Computed values

Q: What does evGW0@r2SCAN give for BaPbSc₄O₈ (F4̄3m)?
A: The computed minimum direct band gap is 4.317 eV.

Q: What does optB88-vdW give for tetragonal LaVO₄?
A: The conduction-band effective mass is 1.24 m0.